First-principles data

Pb3Pd2 (space group P63/mmc); rVV10; average volume per atom 25.2 Å^3/atom
Ru2BiO6 (space group P-31m), +3% biaxial strain in the (0001) plane; PBEsol+DMFT; maximum dynamically screened moment of a d shell in the paramagnetic state 1.371 Bohr magnetons; largest instantaneous d-shell magnetic moment 2.012 Bohr magnetons; quasiparticle mass enhancement factor m*/mb 2.861
Ni2GeS4 (space group Fd-3m), +3% biaxial strain in the (001) plane, other dimensions held; HSE06; D(E) averaged from about 0.4 eV below to about 0.4 eV above EF 0.537 states/eV per atom; ΔE vs. the undeformed cell 10.74 meV per atom; mean in-plane stress (negative in compression) 3.037 GPa
C16H4F6P2Se2 (space group P-1), at 6 GPa; HSE06+D3; calculated band-gap energy 1.38 eV